Computed values

PBEsol ΔSCF on r2SCAN+rVV10 geometries predicts that a C atom (in C4H10OSi; bonded to 3 H and C) of the adsorbed product of the step O-H* + O-Si(nPr)(OMe)2* → (O)2Si(nPr)(OMe)* + MeOH (earlier: Si(nPr)(OMe)3 binds at O-H and loses OMe as MeOH) on amorphous SiO₂ surface at a coverage of 4.1 OH per nm² (coverage = 0.69/nm2) (remark: not checked against measurements; one small patch, and a learned potential made the glass; the surface is metastable, as it has a lower form; the product may have lower forms) has a core-level C 1s binding-energy shift (relative to C bonded to 3 H and C in gaseous Si(nPr)(OMe)3) of 0.19 eV.

HSE06 ΔSCF on r2SCAN+rVV10 geometries predicts that a C atom (in C6H15O3Si; bonded to 3 H and C; one of 3 alike) of the adsorbed product of the step O-H* + Si(OEt)4 → O-Si(OEt)3* + EtOH on hydroxylated α-Al₂O₃(0001) slab carrying 15.3 bridging OH groups per square nanometer of surface (coverage = 0.73/nm2) (remark: not checked against measurements; the product may have lower forms) has a core-level C 1s binding-energy shift (relative to C bonded to 3 H and C in gaseous Si(OEt)4) of -0.55 eV.

r2SCAN ΔSCF on r2SCAN+rVV10 geometries predicts that a C atom (in CH3O3S; bonded to 3 H and S) of reacted MeSO3H (split into CH3O3S (on Hf) and H (on O)) on HfO₂(1̄11) (monoclinic, hydroxylated, 2.3 terminal OH nm⁻² + 2.3 bridging OH nm⁻²) (coverage = 0.76/nm2) (remark: not checked against measurements; other products may be lower) has a core-level C 1s binding-energy shift (relative to C bonded to 3 H and S in gaseous MeSO3H) of -1.45 eV, an initial-state part of the C 1s shift (relative to C bonded to 3 H and S in gaseous MeSO3H) of -0.34 eV and a final-state (screening) part of the C 1s shift (relative to C bonded to 3 H and S in gaseous MeSO3H) of -1.11 eV.

PBEsol ΔSCF on r2SCAN+rVV10 geometries gives a C atom (in C4F5; bonded to 2 F and C; 2.6 Å above the adsorbate-free surface's top heavy atom) of reacted hexafluorobutadiene (split into C4F5 (on Si) and F (on Si)) on Si(100)-(2×1), with one H on each dimer atom (coverage 0.85 per nm²) (remark: not checked against measurements; other products may be lower; less sure, as electrons probably drifted into a level that the hole pulls down) a core-level C 1s binding-energy shift (relative to C bonded to 2 F and C in gaseous C4F6) of -2.39 eV.

r2SCAN ΔSCF on r2SCAN+rVV10 geometries predicts that a C atom (bonded to 2 H, and to 3 Ru of the surface) of intact adsorbed CH2 on bare Ru(0001) (coverage 0.99 per nm²) (remark: not checked against measurements) has a core-level C 1s binding-energy shift (relative to C bonded to 4 H in gaseous CH4, after adding the adsorbate-free surface's work function) of -2.30 eV, an initial-state part of the C 1s shift (relative to C bonded to 4 H in gaseous CH4, after adding the adsorbate-free surface's work function) of 2.52 eV and a final-state (screening) part of the C 1s shift (relative to C bonded to 4 H in gaseous CH4, after adding the adsorbate-free surface's work function) of -4.82 eV.

r2SCAN ΔSCF on r2SCAN+rVV10 geometries predicts that a C atom (in C4H10Ga; bonded to 2 H, C and Ga) of reacted GaEt3 (split into C4H10Ga (on Mo) and C2H5 (on Mo)) on bare Mo(110) slab (coverage = 0.89/nm2) (remark: not checked against measurements; other products may be lower) has a core-level C 1s binding-energy shift (relative to C bonded to 2 H, C and Ga in gaseous GaEt3, after adding the adsorbate-free surface's work function) of -1.15 eV, an initial-state part of the C 1s shift (relative to C bonded to 2 H, C and Ga in gaseous GaEt3, after adding the adsorbate-free surface's work function) of 1.00 eV and a final-state (screening) part of the C 1s shift (relative to C bonded to 2 H, C and Ga in gaseous GaEt3, after adding the adsorbate-free surface's work function) of -2.15 eV.